First-principles data

Q: What does LDA give for Ge1 Ir1 Ti1 in P-6m2, No. 187?
A: The electronic density of states near the Fermi level (within about 0.4 eV) is 0.648 states/eV per atom.

Q: What does LDA give for the (010) surface of Cs2AgVS4 in Fddd (17.4 Å film) (remark: doubtful: it includes the strain energy of another functional's geometry)?
A: The γ_surf is 0.27 J m-2.

Task: estimate the HSE06+D3 result for Y on the La site in H2 I1 La1 in P-3m1, No. 164 (Y doping level: 12.5%).
Answer: cell length a 4.056 Å, length of lattice vector c 11.44 Å, average bond length at the dopant site (7 nearest neighbors) 2.362 Å and relative change in mean atomic volume -2.165 %

Task: estimate the r²SCAN result for Pt on the Ni site in Ni3 Si1 in P6_3/mmc, No. 194 (1 out of 18).
Answer: electronic density of states near the Fermi level (within about 0.4 eV) 0.755 states/eV per atom